Computed values

PBEsol run on α-cristobalite SiO2(101) surface with 4.9 single silanol groups per nm², band of the O-H stretch of weakly hydrogen-bonded OH bonded to Si (the lower in wavenumber of 2 such; 4 modes per cell) at the reacting site before the step O-H* + HfCp2Cl2 → O-Hf(C5H5)2Cl* + HCl, 1.6 nm² surface cell (remark: not checked against measurements; rough, from few k-points) finished: per-cell infrared absorption intensity summed over x and y in the surface plane = 2100 km/mol